| crystal | case | method | remark | result |
|---|---|---|---|---|
| atomic P adlayer on the Al/Cu-terminated θ-CuAl₂(101) surface | lateral cell area: 1.41 nm² | rev-vdW-DF2 | the surface itself rearranges | WF at 6.4 per nm² 4.79 eV; adsorbate Bader charge, averaged over the adlayer, at 6.4 adsorbates/nm² -1.44 e; WF at 8.5 per nm² 4.98 eV; adsorbate Bader charge, averaged over the adlayer, at 8.5 adsorbates/nm² -1.36 e |
| F-adsorbed Cu(100) (θ = 11.8 F/nm², initially adsorbate-free surface) | A = 1.01 nm² per surface cell | rev-vdW-DF2//r2SCAN+rVV10 | a rebuilt layer, which a real surface needn't reach; r2SCAN+rVV10 missed its lab check on level shifts | work function 6.77 eV; Φ(modified) − Φ(unmodified) 2.01 eV |
| O-precovered W(110) (θ_O = 0.5 ML, 2×1, threefold hollows) after Cl adsorption to a coverage of 7.1 nm⁻² | A = 1.13 nm² per surface cell | RPBE//r2SCAN+rVV10 | a rebuilt layer, which a real surface needn't reach; r2SCAN+rVV10 missed its lab check on level shifts | work function 4.53 eV; Φ(modified) − Φ(unmodified) -0.32 eV |
| 1T-TiS₂ monolayer, free-standing, with one top-side S point vacancy and one Sr atom | where the adatom comes to rest from above, 2D periodic sheet model with 47 atoms | r2SCAN+rVV10 | - | φ on the metal-atom side 4.65 eV |